formula, space group, system, functional, calculated smallest valence-to-conduction band gap at the same k-point [eV]
TlLi2AsS4 (100), I-42m, slab thickness = 16.5 Å, HSE12+SOC, 2.755
Cd2BaCs2Te4 (010), C2/m, slab thickness = 9.4 Å, HSE06, 1.782